## amorphous SiO₂ surface bearing 4.1 OH groups per nm², reaction O-H* + Ta(NMe2)5 → O-Ta(NMe2)4* + HNMe2 (Ta(NMe2)5 = pentakis(dimethylamido)tantalum) at a full inhibitor layer of (dimethylamino)trimethylsilane (bound by SiMe3(NMe2) + H* → SiC3H9* + C2H7N; 2.8 per nm²), in-plane cell area 1.45 nm², pressure of the gas 10 Pa
transition-state theory on HSE06-D3(BJ)//r2SCAN+rVV10 results
remark: not checked against measurements; a higher saddle may lie on the way; one patch of a glass that a learned potential made; the slab has a lower form; with estimated vibrations
log10 of the net rate per site in s⁻¹, ignoring competing reactions (150 °C): -37.3
log10 of the net rate per site in s⁻¹, ignoring competing reactions (250 °C): -31.0
log10 of the net rate per site in s⁻¹, ignoring competing reactions (350 °C): -26.7

## amorphous HfO₂ surface bearing 6.7 OH groups per nm², reaction O-H* + MoCl5 → O-MoCl4* + HCl at a full inhibitor layer of butylphosphonic acid (bound by BuPO3H2 + OH* → PC4H10O3* + H2O; 3.3 per nm²), less one molecule per cell,, in-plane cell area 1.19 nm², pressure of the gas 10 Pa
transition-state theory on HSE06-D3(BJ)//r2SCAN+rVV10 results
remark: not checked against measurements; a product has no bond to the surface, and might desorb; from a constrained structure, not a true saddle; one patch of a glass that a learned potential made; the separated products may be too high; with estimated vibrations
log10 of the net rate per site in s⁻¹, ignoring competing reactions (250 °C): 4.1
log10 of the net rate per site in s⁻¹, ignoring competing reactions (400 °C): 4.1
log10 of the net rate per site in s⁻¹, ignoring competing reactions (550 °C): 3.9

## β-Si3N4(0001) with 6.0 OH and 6.0 NH per nm², reaction O-H* + HfCl4 → O-HfCl3* + HCl at a full inhibitor layer of (dimethylamino)trimethylsilane (bound by SiMe3(NMe2) + H* → SiC3H9* + C2H7N; 2.0 per nm²), less one molecule per cell,, 1.50 nm² cell, gas at 10 Pa
transition-state theory on HSE06-D3(BJ)//r2SCAN+rVV10 results
remark: not checked against measurements; from a constrained structure, not a true saddle; the slab has a lower form; with estimated vibrations
log10 of the net rate per site in s⁻¹, ignoring competing reactions (150 °C): -5.8
log10 of the net rate per site in s⁻¹, ignoring competing reactions (250 °C): -2.2
log10 of the net rate per site in s⁻¹, ignoring competing reactions (350 °C): 0.3

## bare W(110), reaction HfCp(NMe2)3 → C11H22HfN3* + H* (by C-H scission; HfCp(NMe2)3 = (cyclopentadienyl)tris(dimethylamido)hafnium) at a full inhibitor layer of pyridine (bound by pyridine → C5H4N* + ½ H2; 4.7 per nm²), less one molecule per cell,, 1.48 nm² cell, gas at 10 Pa
transition-state theory on r2SCAN+rVV10 results
remark: not checked against measurements; a product has no bond to the surface, and might desorb; assumes that the H is carried off; the inhibitors move aside, over an unknown barrier; with estimated vibrations
log10 of the net rate per site in s⁻¹, ignoring competing reactions (150 °C): -8.6
log10 of the net rate per site in s⁻¹, ignoring competing reactions (250 °C): -8.3
log10 of the net rate per site in s⁻¹, ignoring competing reactions (350 °C): -8.1

## amorphous Al2O3 with 7.2 OH per nm², reaction O-[C3H9Si]* + MoCl5 → O-MoCl4* + [C3H9Si]Cl at a full inhibitor layer of (dimethylamino)trimethylsilane (bound by SiMe3(NMe2) + H* → SiC3H9* + C2H7N; 2.7 per nm²), 1.11 nm² cell, gas at 10 Pa
transition-state theory on r2SCAN+rVV10 results
remark: not checked against measurements; one patch of a glass that a learned potential made; the slab has a lower form; with estimated vibrations
log10 of the net rate per site in s⁻¹, ignoring competing reactions (250 °C): -9.9
log10 of the net rate per site in s⁻¹, ignoring competing reactions (400 °C): -8.1
log10 of the net rate per site in s⁻¹, ignoring competing reactions (550 °C): -6.9

## bare Ru(0001) surface, reaction [C5H7O2]* + Ru(chd)(CO)3 → [C5H7O2]Ru(chd)(CO)2* + CO (Ru(chd)(CO)3 = tricarbonyl(1,3-cyclohexadiene)ruthenium) at a full inhibitor layer of acetylacetone (enol) (bound by Hacac → C5H7O2* + ½ H2; 2.5 per nm²), in-plane cell area 1.57 nm², pressure of the gas 10 Pa
transition-state theory on optB88-vdW//r2SCAN+rVV10 results
remark: not checked against measurements; an unconfirmed saddle; with estimated vibrations
log10 of the net rate per site in s⁻¹, ignoring competing reactions (150 °C): -14.4
log10 of the net rate per site in s⁻¹, ignoring competing reactions (250 °C): -12.4
log10 of the net rate per site in s⁻¹, ignoring competing reactions (350 °C): -11.0

## bare Cu(111) surface, reaction Hf(OtBu)4 → C16H35HfO4* + H* (by C-H scission; Hf(OtBu)4 = tetrakis(tert-butoxo)hafnium) at a full inhibitor layer of butanethiol (bound by BuSH → C4H9S* + ½ H2; 6.1 per nm²), less one molecule per cell,, in-plane cell area 1.48 nm², pressure of the gas 10 Pa
transition-state theory on optB88-vdW//r2SCAN+rVV10 results
remark: not checked against measurements; a surface atom is drawn up, over an unknown barrier; an unconfirmed saddle; assumes that the H is carried off; with estimated vibrations
log10 of the net rate per site in s⁻¹, ignoring competing reactions (150 °C): -18.2
log10 of the net rate per site in s⁻¹, ignoring competing reactions (250 °C): -15.8
log10 of the net rate per site in s⁻¹, ignoring competing reactions (350 °C): -14.1